| Formula | Symmetry | System | Method | Remark | Result |
|---|---|---|---|---|---|
| C | Fd-3m | S on C's site next to a vacancy of C, charge -1, spin 1/2, about D3d symmetry, nucleus: C with 4 C at 1.54 to 1.55 Å, 3.18 Å from the atom with the most spin, mean of 6 alike | r2SCAN on HSE06 geometries | in a test radical the isotropic part was over 25% off the all-electron value | ¹³C Fermi contact term a 7.58 MHz; dipolar part of the ¹³C hyperfine interaction, (A∥ − A<sub>iso</sub>)/2 0.50 MHz |
| 4H-SiC | - | magnesium–scandium defect pair (Mg<sub>Si</sub>–Sc<sub>Si</sub>), 4H polytype, charge -1, spin 1, on the hexagonal site of Si and the quasi-cubic site of Si, about C1 symmetry, nucleus: C with 3 Si at 1.85 to 1.86 Å and 1 Mg at 2.14 Å, 3.3 Å from the atom with the most spin | DD-PBE0 on HSE06 geometries | the ground state is unsure | ¹³C Fermi contact term a 18.5 MHz; dipolar part of the ¹³C hyperfine interaction, (A∥ − A<sub>iso</sub>)/2 22.8 MHz; spin density integrated over the atom's Voronoi cell 0.472 electrons |